crystal & space group & case & theory & result \\
\hline
SnGe & P6$_3$/mmc & - & DFT (PBEsol) & N(E$_F$) 0.572 states/eV per atom; ΔE relative to the ZB phase 120.3 meV/atom \\
SnCuO$_2$ & - & sheet & WC & N(E$_F$) 0.222 states/eV per atom \\
Sn$_2$CGe & R3m & - & DFT (PBE) & N(E$_F$) 0.172 states/eV per atom; average band velocity magnitude at E$_F$ 6.520 10⁵ m/s \\
rocksalt niobium carbide & Fm-3m & - & WC & N(E$_F$) 0.376 states/eV per atom; average band velocity magnitude at E$_F$ 8.003 10⁵ m/s \\